Computed values

CdHg₄Se₃Te₂ in C2, #5, Cl-for-Se substitution (site 1 of 3), 1 of 9 replaced / DFT-LDA / calculated occupied-unoccupied gap 0.000 eV
HfZrCS in P-3m1, #164 / MS-B86bl / N(E) within ~0.4 eV of E_F 0.212 states/eV per atom
RuAl2 in I4/mmm, (001) surface, 16.8 Å film / revTPSS / E_surf 1.89 J m⁻²
HfZr3S6 in C2/m, (010) surface, 10.7 Å film / r²SCAN / E_vac − E_F 3.99 eV
Ta₅Nb₃C₄ (tantalum niobium carbide) in Cm, #8, neutral Ta vacancy defect (site 2 of 5), periodic cell with 36 atoms / MS-PBEl / N(E) within ~0.4 eV of E_F 0.440 states/eV per atom
Sn4GeSe10 in C2/m, sheet, 2 layers / r²SCAN+D3(BJ)-ATM / calculated minimum direct band gap 0.701 eV
La₂MnZnN (lanthanum manganese zinc nitride) in P4/mmm, #123, neutral La vacancy defect, 30 atoms per supercell, pure elements as reference / MACE-MPA-0 (machine-learned potential) / formation energy 2.94 eV
Nb₅W₄ intermetallic in I4/mmm, #139, (110) slab, 13.7 Å thick film / GGA-PBEsol / E_surf 2.79 J m⁻²
Hg2SiGeO6 in R-3 / TM / conduction-band effective mass 0.16 m_e
Mg₂HfGa₅ intermetallic in P-1, #2, neutral Mg vacancy defect, periodic cell with 32 atoms / r²SCAN / N(E) within ~0.4 eV of E_F 0.334 states/eV per atom
Cd₈S₆SeTe in R3m, #160, neutral Cd vacancy defect (site 7 of 8), periodic cell with 48 atoms / r²SCAN / mean outward displacement of first-shell atoms from the defect site -0.056 Å / displacement d_max of the most displaced host atom 0.294 Å
Sc2Se3, Y substituting for Sc in a sheet, 1 in 14 / r²SCAN / calculated maximum gap around the Fermi energy 1.902 eV / calculated occupied-unoccupied gap 1.902 eV